Computed values

With DFT (PBEsol), we obtain for Br3CsK2 (Immm) a Debye characteristic temperature from elastic data of 143.5 K.
Calculations on ziesite (copper pyrovanadate) with DFT (PBEsol) (remark: not the ground state) yield a Debye characteristic temperature from elastic data of 378.2 K.
Calculations on In4IrLa (Pmma) with DFT (PBEsol) yield a Debye characteristic temperature from elastic data of 241.8 K.
With MACE-MPA-0 (machine-learned potential), we obtain for Cu2HfMg2O8Si (C2/m) a Debye characteristic temperature from elastic data of 473.5 K.
With r2SCAN meta-GGA, we obtain for CaNbO8VZr (I-4m2) a Debye characteristic temperature from elastic data of 484.1 K.
With DFT (PBEsol), we obtain for CoGaRuTa (F-43m) a Debye characteristic temperature from elastic data of 336.4 K.
With r2SCAN meta-GGA, we obtain for Ga2Al2P3As (Cmm2) a Debye characteristic temperature from elastic data of 459.5 K.
Calculations on CuIrSrZn (R3m) with DFT (PBEsol) yield a Debye characteristic temperature from elastic data of 233.0 K.